Computed values

Formula  Case  Functional  Remark  Result
clean (1-102) face of Al2O3 in the alpha phase  C atom (bonded to H and 2 C; one of 3 alike) of intact adsorbed pyridine, coverage 0.82 × 10¹⁴ cm⁻²  HSE06 ΔSCF on r²SCAN+rVV10 geometries  -  C 1s BE (vs. E_vac of the adsorbate-free surface, one-point calibration to experiment) 291.21 eV
amorphous SiO2 surface at a coverage of 4.1 F atoms per nm²  C atom (bonded to 2 H, N and C) of intact adsorbed BuNH2, coverage 0.69 × 10¹⁴ cm⁻²  HSE06 ΔSCF on r²SCAN+rVV10 geometries  its lab check passed, but had no case like this; one small patch, and a learned potential made the glass; the surface is metastable, as it has a lower form  C 1s BE (vs. E_vac of the adsorbate-free surface, one-point calibration to experiment) 292.65 eV
hydroxylated m-HfO2(-111) slab with 2.3 singly coordinated and 2.3 bridge-bonded OH groups per nm² of surface  C atom (in C7H11NZr; bonded to 3 H and N; one of 2 alike) of the adsorbed product of the step O-H* + O-Zr(C5H5)(NMe2)2* → (O)2Zr(C5H5)(NMe2)* + HNMe2 (earlier: ZrCp(NMe2)3 binds at O-H and loses NMe2 as HNMe2), coverage 0.76 × 10¹⁴ cm⁻²  HSE06 ΔSCF on r²SCAN+rVV10 geometries  its lab check passed, but had no case like this; the product may have lower forms  C 1s BE (vs. E_vac of the adsorbate-free surface, one-point calibration to experiment) 290.38 eV
Rh(111) (clean surface)  C atom (bonded to 3 H and C; one of 3 alike) of intact adsorbed dicobalt hexacarbonyl tert-butylacetylene, coverage 1.01 × 10¹⁴ cm⁻²  r²SCAN ΔSCF on r²SCAN+rVV10 geometries  its lab check passed, but had no case like this; partly dissociated, with a bond stretched by over 18%; at best metastable, as a reacted form is lower; a charge-transfer final state, so the main line may lie higher  C 1s core-level binding energy (CLBE, Fermi-level reference, aligned to one measured peak) 284.04 eV
hydroxylated wurtzite-phase ZnO(10-10) carrying 3.0 terminal and 3.0 bridging OH with 3.0 co-adsorbed H2O per nm²  C atom (in C4H12NSi; bonded to 3 H and C; one of 2 alike) of the adsorbed product of the step O-H* + SiH2(NEt2)2 → O-SiH2(NEt2)* + HNEt2, coverage 0.75 × 10¹⁴ cm⁻²  r²SCAN ΔSCF on r²SCAN+rVV10 geometries  its lab check passed, but had no case like this; the product may have lower forms  C 1s BE (vs. E_vac of the adsorbate-free surface, one-point calibration to experiment) 289.40 eV
hydroxylated monoclinic ZrO2(-111), with 4.5 bridging OH per nm²  C atom (bonded to 2 H and 2 C) of intact adsorbed Si(nPr)(OMe)3, coverage 0.75 per nm²  PBEsol ΔSCF on r²SCAN+rVV10 geometries  its lab check passed, but had no case like this; a bond of the surface opens  C 1s BE (vs. E_vac of the adsorbate-free surface, one-point calibration to experiment) 290.22 eV
clean cubic TaN(100) in a distorted geometry  C atom (bonded to 3 H and C; one of 3 alike) of intact adsorbed AlEt3, coverage 0.65 × 10¹⁴ cm⁻²  RPBE ΔSCF on r²SCAN+rVV10 geometries  its lab check passed, but had no case like this; the thin slab distorts; the surface is metastable, as it has a lower form; the slab is probably too thin, so it may be 0.4 eV off  C 1s core-level binding energy (CLBE, Fermi-level reference, aligned to one measured peak) 285.55 eV
bare GaN(10-10)  C atom (bonded to 3 H and C; one of 2 alike) of intact adsorbed acetylacetone (enol), coverage 1.01 per nm²  HSE06 ΔSCF on r²SCAN+rVV10 geometries  its lab check passed, but had no case like this; at best metastable, as a reacted form is lower  C 1s BE (vs. E_vac of the adsorbate-free surface, one-point calibration to experiment) 289.55 eV
bare diamond(100), with symmetric dimers (2×1)  surface C atom (bonded to 3 C, and to O of the adsorbate; 0.1 Å above the adsorbate-free surface's top heavy atom) beside intact adsorbed MoO2Cl2, coverage 0.99 per nm²  PBEsol ΔSCF on r²SCAN+rVV10 geometries  its lab check passed, but had no case like this; partly dissociated, with a bond stretched by over 18%  C 1s BE (vs. E_vac of the adsorbate-free surface, one-point calibration to experiment) 292.18 eV; C 1s chemical shift referenced to the substrate's own C 1s line 1.11 eV
Ge(100)-(2×1):H,OH with one of each on every dimer and all OH along the same edge of the row  C atom (in C4H12NSi; bonded to 3 H and C; one of 2 alike) of the adsorbed product of the step O-H* + SiH2(NEt2)2 → O-SiH2(NEt2)* + HNEt2, coverage 0.78 × 10¹⁴ cm⁻²  PBEsol ΔSCF on r²SCAN+rVV10 geometries  its lab check passed, but had no case like this; the product may have lower forms  C 1s BE (vs. E_vac of the adsorbate-free surface, one-point calibration to experiment) 289.60 eV
pristine TiN (100) facet  C atom (in CH3; bonded to 3 H, and to Ti of the surface; one of 2 alike) of the adsorbed product of the step InMe2* → InMe* + Me* (earlier: InMe3 dissociates at its bond to Me), coverage 0.86 × 10¹⁴ cm⁻²  r²SCAN ΔSCF on r²SCAN+rVV10 geometries  its lab check passed, but had no case like this; the program warned about the relaxation's electronic state; the product may have lower forms  C 1s core-level binding energy (CLBE, Fermi-level reference, aligned to one measured peak) 283.12 eV
OH-terminated anatase TiO2(001) (4.7 terminal OH nm⁻²)  C atom (in C2H4O; bonded to H, O and C, and to O of the surface) of reacted MeCHO (turned into C2H5O2 (with OH from the slab, on Ti)), coverage 0.78 × 10¹⁴ cm⁻²  r²SCAN ΔSCF on r²SCAN+rVV10 geometries  the real surface's full reconstruction is left out; other products may be lower  C 1s BE (vs. E_vac of the adsorbate-free surface, one-point calibration to experiment) 293.14 eV